Calculated properties

Compound & Space group & Case & Method & Remark & Result \\
\hline
bixbyite diindium trioxide & Ia$\bar{3}$ & oxygen-gallium pair ($\mathrm{O_{i}}$–$\mathrm{Ga_{In}}$), charge 0, on the In site with 6 O at 2.13 to 2.23 Å, atom: O with 1 O at 1.49 Å, 1 Ga at 1.91 Å and 1 In at 2.27 Å, part of the defect & HSE06 ΔSCF on r²SCAN geometries & such values missed their lab check & core-level O 1s binding-energy shift (relative to the perfect crystal) 1.88 eV \\
α-quartz SiO2 & P3221 & N on O's site next to interstitial F, charge -1, spin 1/2, about C1 symmetry, nucleus: O with 2 Si at 1.59 to 1.72 Å, 2.5 Å from the atom with the most spin & DD-PBE0 on HSE06 geometries & - & isotropic ¹⁷O hyperfine coupling a -11.2 MHz; axial ¹⁷O hyperfine coupling b (A∥ = a + 2b) -3.32 MHz; quadrupole coupling eQVzz/h of ¹⁷O -5.18 MHz; net spin on the atom (in its Voronoi cell) 0.017 electrons \\
a-InGaZnO$_{4}$ obtained at a quenching rate of 270 K ps⁻¹ & - & Ga atom (bonded to 4 O; 3.65 Å from the defect) at interstitial H (charge +1; as a hydroxyl; nearest metals In at 2.7 Å, Zn at 2.8 Å, In at 2.8 Å, In at 3.1 Å and In at 3.1 Å) & LAK on r²SCAN geometries & such values missed their lab check; a learned potential made the glass; includes a lasting rearrangement of the glass & quadrupole coupling C_Q of ⁷¹Ga 17.2 MHz \\
gaseous W(NH2)3⁺ & - & triplet, cation of: triamidotungsten & ωB97X-D3(BJ) & a ground state's spin is unsure & zero-point energy 2.093 eV \\
CNH$_{2}$* dissociation into NH$_{2}$* and C* on Mo(110) & - & - & RPBE//rev-vdW-DF2 & - & activation barrier from the adsorbed reactant 1.08 eV \\
gaseous Mo(MeCp)(CO) & - & name: carbonyl(methylcyclopentadienyl)molybdenum & PBE0-D3(BJ)//ωB97X-D3(BJ) & not checked against measurements; a ground state's spin is unsure & vertical electron affinity 0.58 eV; adiabatic electron affinity 0.74 eV; anion vertical detachment energy 0.84 eV \\
gas-phase dissociative electron attachment e⁻ + SnMe(NMe2) → SnMe + NMe2⁻ & - & - & r²SCAN-D4//ωB97X-D3(BJ) & not checked against measurements & thermochemical threshold energy at 0 K 2.17 eV \\
loss of one Cl atom from adsorbed SiBr$_{2}$Cl to the surface, forming SiBr$_{2}$* and Cl*, on Si-terminated TiSi$_{2}$ (C54) (111) & - & - & r²SCAN+rVV10//rev-vdW-DF2 & the same calculation in rev-vdW-DF2 missed its lab check & activation barrier from the adsorbed reactant 0.24 eV \\
RuAl (ruthenium monoaluminide) & Pm$\bar{3}$m & step along [1-10] on the (110) surface, unreconstructed single-layer step, vicinal (2 2 $\bar{1}$) surface, terrace width 6.0 Å, second most stable edge termination in PBEsol at mid-range chemical potentials, lowest-coordinated atom Ru (CN 7), deficit of 0.5 Al atoms per period relative to bulk and terraces, for the Al atom with CN 11 (cutoff 3.09 Å) & GGA-PBEsol & - & outward displacement from the bulk site (normal to the vicinal surface) -0.02 Å; mean change in its bond lengths from the bulk -0.7 % \\
amorphous phase of In-Ga-Zn-O with 4:2:3 cation stoichiometry & - & In atom (neighbours O at 2.07, 2.12, 2.18 and 2.19 Å; H at 1.78 Å; nearest metal Zn at 3.20 Å; 1.78 Å from the defect) at interstitial H (charge -1; as H on metal; nearest metals In at 1.8 Å, Zn at 1.8 Å, Ga at 2.8 Å, In at 2.9 Å and Zn at 3.0 Å) & HSE06 on r²SCAN geometries & such values missed their lab check, which had only other elements; a learned potential made the glass; usually not the lowest form at this charge; the sign means little, as η is near 1 & quadrupole coupling C_Q of ¹¹⁵In -228 MHz; field-gradient asymmetry η 0.95 \\
a free-standing (100) film of 2 cation layers cut from θ (C2/m) Al2O3 & - & indexed on a 11.8 × 2.9 × 5.6 Å cell, bare & r²SCAN+rVV10 & not checked against measurements & surface energy (mean of both faces) 0.94 J/m²; energy relative to the bulk α (corundum, R-3c) phase 552.0 meV per cation; energy of the crystal that it was cut from relative to the bulk α (corundum, R-3c) phase 76.9 meV per cation; magnitude of the difference between its faces' vacuum levels 0.01 eV \\
Ir(111) surface reaction step IrCl(CO)$_{3}$(s) + BH$_{2}$(s) → Ir(CO)$_{3}$(s) + BH$_{2}$Cl(s), with (s) denoting an adsorbed surface species & - & - & optB88-vdW//rev-vdW-DF2 & the same calculation in rev-vdW-DF2 missed its lab check; only an estimate, as no saddle converged; further bonds break past the saddle & activation barrier from the separately adsorbed reactants 0.51 eV \\
β-ZrF$_{4}$(100) bearing one additional ZrF$_{4}$ unit & - & ligand transfer F* + SiCl2(CH3)2 → Cl* + SiFCl(CH3)2, which hands Cl to the added Zr atom (originally bonded to 6 F), 1.54 nm^2 surface supercell & HSE06-D3(BJ)//r²SCAN+rVV10 & r2SCAN+rVV10 missed its lab check on barriers & activation barrier (from the adsorbed state) 0.69 eV; transition-state energy (relative to the separated reactants) 0.01 eV; reverse barrier (from the adsorbed products) 0.92 eV; overall barrier (largest rise from any state to a later one, desorption included) 0.89 eV \\
polar orthorhombic (Pca21) Hf0.5Zr0.5O2 with In on 6.25% of the cation sites and Ta on 6.25% of the cation sites & - & stress-free, one quasi-random Hf14Zr14In2Ta2O64 cell, uniform polarization reversal with the polar and spacer layers swapping roles & r²SCAN+rVV10 & not checked against measurements & energy of the reversed state relative to the start, with the dopants left in place 0.5 meV per formula unit; spontaneous polarization (half the charge switched along c) 53.7 μC/cm² \\
unsupported (101) nanosheet comprising 6 cationic layers of orthorhombic Pca21-HfO$_{2}$ & - & c as the polar axis, unpassivated & HSE06 on r²SCAN+rVV10 geometries & this method missed its lab check; it may have no barrier to the lower form; only metastable; the k-mesh can miss a band edge & ionisation energy (from the bulk band edge, polarization's positive face) 6.34 eV; ionisation energy (from the bulk band edge, polarization's negative face) 8.54 eV \\
aqueous reaction H3PO4 + Y(OH)2(OYCl2(H2O))(H2O) → YCl2(OP(O)(OH)2)(H2O) + Y(OH)3(H2O) & - & un-ionized molecules at 1 M in pure water, without explicit solvation & r²SCAN-D4/SMD//B3LYP-D4 & checked against only a few measurements & Gibbs energy of reaction at 25 °C -4.2 kJ/mol \\